Computed values

tetragonal Tl3Ta3O10 in #141 was studied in DFT-r2SCAN, where its net spin moment equals 0.00 μB/atom. orthorhombic CuO2 (copper peroxide) in #61 was studied in r2SCAN+U, where its theoretical VBM–CBM gap equals 1.02 eV. the cubic InGa7Sb8 (110) surface in #216 was studied in RPBE (remark: relaxed again to a volume 9% larger than its try's), where its RPBE adsorption energy of H equals 0.61 eV. Within HSE06 with spin-orbit coupling, rhombohedral BiInTe2 in #166 is found to have a theoretical VBM–CBM gap of 0.15 eV. Within DFT-r2SCAN, Sr8O in Fm-3m is found to have a highest magnetic moment on any atom of 0.15 Bohr magnetons, a μ0M of 0.00 T and a magnitude of the spin polarization at the Fermi level of 0.00 %. orthorhombic NiRh3 in #63 was studied in DFT-r2SCAN, where its theoretical VBM–CBM gap equals 0.00 eV. orthorhombic Ba2SrBi6Ta6O27 in #71 was studied in DFT-HSE06, where its theoretical VBM–CBM gap equals 3.58 eV. Sc11V8C19 in R3m was studied in DFT-r2SCAN, where its enthalpy of formation equals -0.47 eV atom⁻¹. Within r2SCAN+rVV10, the (0001) surface of Ta2BS2 in R-3m is found to have a vacuum work function of 5.75 eV. monoclinic Na23In(CN2)12 in #8 was studied in DFT-r2SCAN, where its bulk modulus equals 45 GPa. Within DFT-r2SCAN, KSc11Se16 in R-3m is found to have a shear modulus of elasticity of 17 GPa and a modulus of elasticity of 42 GPa. orthorhombic Na2LuBiTe4 in #74 was studied in r2SCAN+rVV10, where its mean atomic volume equals 31.1 Å³/atom.